DFT results

With rev-vdW-DF2, we obtain for ordered GeSe0.25S0.75 (Pm) a mean distance from Se to its 3 nearest neighbours of 2.584 Å and a mean distance from S to its 3 nearest neighbours of 2.471 Å.